DFT results

| formula | case | functional | remark | mean Bader charge of the Si bonded to it (before the kick) [e] |
|---|---|---|---|---|
| Si(100)-2×1 fully covered by F-Si-Si-F dimers | recoil ejection of F from the surface, kick 25° from the outward normal at a random open azimuth to the F atom, which has 1 F-Si bond to the surface and is outermost, 1.18 nm² cell at 0 K | DFT (r2SCAN) | Bader's method divides the host's own bonds unreliably | 0.82 |